## orthorhombic ScY2Te3 (Immm)
r2SCAN+rVV10 results
Y 4d partial density of states at the Fermi level per eV per Y atom: 0.91
Sc 3d partial density of states at the Fermi level per eV per Sc atom: 1.22
Te 5s partial density of states at the Fermi level per eV per Te atom: 0.009
Te 5p partial density of states at the Fermi level per eV per Te atom: 0.074

## olivine-type SnMg2Se4
r2SCAN+rVV10 shifted to the HSE06 gap results
theoretical onset energy in excess of the band gap Eg: 0.05 eV
photon energy at which the direct absorption coefficient reaches 10 μm⁻¹: 3.04 eV
absorption coefficient at 589 nm from direct transitions: 0.00 per μm
theoretical maximum power conversion efficiency of a 0.5 μm thick solar cell from direct absorption: 13.6 %

## monoclinic Rh2Y2Si (C2/c)
r2SCAN meta-GGA results
minimum Rh–Si interatomic distance: 2.44 Å
minimum Y–Rh interatomic distance: 2.87 Å

## π-gadolinium orthoborate (C2/c)
r2SCAN meta-GGA results
single-crystal elastic constant C44: 112 GPa
single-crystal elastic constant C55: 115 GPa
single-crystal elastic constant C66: 90.2 GPa
single-crystal elastic constant C15: 2.0 GPa
single-crystal elastic constant C25: -3.6 GPa
single-crystal elastic constant C35: 7.4 GPa

## tetragonal Mo4V5Ta (P4/mmm)
r2SCAN meta-GGA results
average Bader volume per Ta atom: 18.4 Å^3
average Bader volume per V atom: 11.1 Å^3
average Bader volume per Mo atom: 17.9 Å^3

## trigonal WPtSrO6 (P312)
r2SCAN meta-GGA results
average net Bader charge per Sr atom: 1.72 e
average net Bader charge per Pt atom: 1.64 e
average net Bader charge per W atom: 3.12 e
average net Bader charge per O atom: -1.08 e

## CuV4Se8 (F-43m)
r2SCAN meta-GGA results
average Bader volume per Cu atom: 14.6 Å^3
average Bader volume per V atom: 10.1 Å^3
average Bader volume per Se atom: 26.1 Å^3

## AmOF (R-3m)
r2SCAN meta-GGA results
average Bader volume per Am atom: 17.5 Å^3
average Bader volume per O atom: 13.8 Å^3
average Bader volume per F atom: 12.9 Å^3